Crystal	System	Theory	Remark	Smallest bonded Si–N distance [Å]	Maximum Si–N bond length [Å]	Silicon–carbon bond distance to the adsorbate [Å]
β-Si3N4(0001) with 6.0 F and 6.0 NH per nm²	surface Si atom (bonded to 3 N, and to C of the adsorbate; 1.2 Å below the adsorbate-free surface's top heavy atom) beside reacted AlMe3 (split into C2H6AlF (with F from the slab, with no bond to the surface) and CH3 (on Si)), coverage 0.67 per nm²	r2SCAN+rVV10	other products may be lower	1.70	1.74	1.87